cobalt disilicide (space group Fm-3m), (111) cleavage through a layer of substitutional B on Si sites, fluorite-type structure, 2.05 B per nm² (1 per 4 primitive surface cells), charge-neutral cell, cleaved between atomic planes 1.53 Å apart, Si-terminated on both sides / r²SCAN / unrelaxed E_sep (opening δ = 0.25 Å): 0.407 J m⁻² / unrelaxed E_sep (opening δ = 0.45 Å): 1.003 J m⁻² / unrelaxed E_sep (opening δ = 0.65 Å): 1.599 J m⁻² / unrelaxed E_sep (opening δ = 0.9 Å): 2.216 J m⁻² / unrelaxed E_sep (opening δ = 1.4 Å): 2.988 J m⁻² / unrelaxed E_sep (opening δ = 2.2 Å): 3.447 J m⁻²
antipolar orthorhombic (Pbca) Hf0.5Zr0.5O2 with Al on 3.12% of the cation sites and H on 1.56% of the anion sites, stress-free, one quasi-random Zr16Hf15AlO63H cell / r2SCAN+rVV10 / Al effective coordination number: 5.7 / mean bond distance of Al to its bonded neighbours: 1.974 Å / Hf effective coordination number: 6.9 / mean bond distance of Hf to its bonded neighbours: 2.134 Å / Zr effective coordination number: 6.8 / mean bond distance of Zr to its bonded neighbours: 2.142 Å
wurtzite aluminium nitride (space group P63mc), ruthenium atom occupying an aluminum lattice site, charge 0, spin 1/2, about C1 symmetry, nucleus: Al with 4 N at 1.88 to 1.90 Å, 3.13 Å from the atom with the most spin / DD-PBE0 on HSE06 geometries (remark: the isotropic part lacks core polarization) / isotropic component of the aluminum-27 hyperfine interaction: 8.57 MHz / b(²⁷Al) = (A∥ − A_iso)/2: 0.85 MHz
the gas-phase protolysis Ti(CH3)2Cp2 + HI → Ti(CH3)Cp2I + CH4 / ωB97M-V//ωB97X-D3(BJ) (remark: this method missed its lab check on activation energies) / 298 K enthalpy of the transition structure for elementary step 2 of 2 on the singlet PES relative to infinitely separated reactants: -39.7 kJ/mol